DFT results

At the GGA-PBEsol level, chalcopyrite beryllium silicon nitride (uniaxial strain ∥ [001]: +1.2%) shows an energy relative to the unstrained structure of 1.099 meV/atom and a uniaxial tensile stress (negative in compression) of 3.743 GPa.
According to DFT-LDA, CuAu-ordered AlGaN2 [P-4m2] (-2% biaxial strain in the (001) plane) has an energy relative to the unstrained structure of 8.063 meV/atom and an average in-plane normal stress (+ tensile, − compressive) of -5.907 GPa.
According to PET-OMat-S (machine-learned potential), Nb6PtPd [P4/mmm] has an E_f of -0.20 eV atom⁻¹.
According to RPBE, ordered Ga₀.₅Al₀.₅Bi [P4̄m2] has an atomic volume of 34.4 A^3/atom.
According to vdW-DF2, Ni3Pb2S2 [R-3m] (-2% biaxial strain in the (0001) plane) has an energy relative to the unstrained structure of 4.466 meV/atom and an average in-plane normal stress (+ tensile, − compressive) of -1.448 GPa.
At the revPBE+D3 level, AgSrOF [P4/nmm] (pressure: 4 GPa) shows a calculated band gap of 0.50 eV.
At the SevenNet-0 (machine-learned potential) level, AlZrTaC3 [C2] shows an atomic volume of 11.5 A^3/atom.
At the PBE+D3(BJ) level, 2H-WSe2 [P63/mmc] (-1% biaxial strain in the (0001) plane) shows a lattice strain Δd/d0 of the (0001) planes of 0.392 %.
At the PBE+D3(BJ) level, InAuO₂ [P4mm] shows a unit cell dimension a of 3.980 Å, a c-axis lattice parameter of 3.553 Å, a density of 10.14 g/cm³ and an average distance from each atom to its closest neighbor of 2.213 Å.
According to vdW-DF, ZnPdTi₂ [P4/mmm] has an atomic volume of 16.3 A^3/atom.
At the GGA-PBEsol level, β-dichromium nitride shows a unit cell dimension a of 4.718 Å, a c-axis lattice parameter of 4.360 Å, a density of 6.994 g/cm³, an average distance from each atom to its closest neighbor of 1.900 Å, a minimum first-shell coordination distance d_min of N of 1.894 Å and a distance from N to its farthest first-shell neighbor of 1.919 Å. In the lab, it shows a = 4.76, c = 4.438 Å (hexagonal) and a density of 6.51 g/cm³ (hexagonal, theoretical density).
According to GGA-PBEsol, Mo₃W₂TaC₆ [P3m1] has an atomic volume of 10.4 A^3/atom.
According to GGA-PBEsol, GaInSeTe [R3m] has a harmonic average of the effective mass of holes over crystal directions of 0.110 m₀.
At the MACE-MPA-0 (machine-learned potential) level, AlIn₅As₆ [Cm] shows an atomic volume of 28.5 A^3/atom.
According to HSE06@PBE, monoclinic potassium hexachlorostannate (+2.4% (010) biaxial strain, out-of-plane dimension fixed) has a calculated band gap of 4.32 eV.
At the rVV10 level, HgSnSeTe [R3m] (remark: without LO-TO splitting) shows a highest phonon wavenumber at q = 0 (without LO–TO splitting) of 116 cm^-1.
According to GGA-PBE, FeCo [C2/m] has a net magnetization of 2.19 Bohr magnetons per atom. Measurements on FeCo (phase not stated) find a saturation moment per atom of 2.4 μB (293 K).
According to PBE+D3(BJ), stannite ZnCu₂GeTe₄ ((001) plane strained biaxially by +1.6%) has an energy relative to the unstrained structure of 2.458 meV/atom and an average in-plane normal stress (+ tensile, − compressive) of 0.887 GPa.
At the GGA-PBE level, ordered Zn₀.₅Hg₀.₅S [P4̄m2] shows an atomic volume of 23.6 A^3/atom.
According to MACE-MPA-0 (machine-learned potential), AlGaNP [Cm] ((001) plane strained biaxially by -1.6%) has an atomic volume of 15.1 A^3/atom.
At the GGA-PBEsol level, ordered Hf₀.₂₅Zr₀.₇₅O₂ [Cmmm] (pressure: 4 GPa) shows a unit cell dimension a of 7.114 Å, a b lattice parameter of 10.06 Å, a c-axis lattice parameter of 3.557 Å, a density of 7.569 g/cm³, an average distance from each atom to its closest neighbor of 2.171 Å and a minimum first-shell coordination distance d_min of Zr of 2.177 Å.
According to GGA-PBE, SnTiZrBa₃O₉ [Amm2] has an E_f of -2.85 eV atom⁻¹.
According to LAK, Sn₃HfO₈ [Pmmm] has a calculated band gap of 2.63 eV.
According to GGA-PBEsol, ordered In₀.₇₅Ga₀.₂₅P [Cm] has an E_f of -0.24 eV atom⁻¹.
According to GFN1-xTB (tight binding), hcp copper has a lowest q = 0 optical phonon frequency ν_opt (minus sign if imaginary) of 63.91 cm^-1.
At the PET-MAD-S 1.6 (machine-learned potential) level, ThCr2Si2-type Pd₂SrSb₂ (+1.5% (001) biaxial strain, out-of-plane dimension fixed) shows an energy relative to the unstrained structure of 4.771 meV/atom and an average in-plane normal stress (+ tensile, − compressive) of 2.083 GPa.
At the GLLB-SC level, SnHfS₄ [P3̄m1] shows a calculated band gap of 1.89 eV.
According to MACE-MPA-0 (machine-learned potential), Cu₄PtPdCo₂ [P4mm] ((001) plane strained biaxially by -0.75%) has an energy relative to the unstrained structure of 0.747 meV/atom and an average in-plane normal stress (+ tensile, − compressive) of -1.279 GPa.
At the HSE06@PBE level, Y3AlO6 [R3] (-3.6% uniaxial strain along [11-20], other dimensions held) shows a calculated min. direct gap of 6.797 eV.
At the WC level, Mo₃CrN₄ [P6₃mc] (pressure: 5 GPa) shows a DOS near EF (about ±0.4 eV) of 0.462 states/eV per atom.
According to PET-OMAD-S (machine-learned potential), ScSr₂AsO₆ [P4/mmm] has a lowest q = 0 optical phonon frequency ν_opt (minus sign if imaginary) of -212.8 cm^-1.
At the DFT-LDA level, an ultrathin sheet of Sn₃CdO₄ (-1% in-plane uniaxial strain perpendicular to the shortest lattice vector) (remark: doubtful) shows an average electron effective mass of 2.54 m₀.